Computed values

According to TASK on r2SCAN geometries, InAlP2 (P-4m2) with Ge on 12.5% of the Al sites (1.4×10²¹ cm⁻³) (ordered alloy, periodic array of neutral dopants, at the undoped r2SCAN lattice, no spin-orbit coupling) (remark: not checked against measurements) has a calculated mean energy of the minority-spin Ge s level in the gap (above the valence band edge) of 2.32 eV, a calculated bottom of the minority-spin Ge s level in the gap (above the valence band edge) of 2.11 eV, a calculated top of the minority-spin Ge s level in the gap (above the valence band edge) of 2.43 eV, a filling of the minority-spin Ge s level in the gap of 1 % and a share on Ge of the minority-spin Ge s level in the gap of 30 %.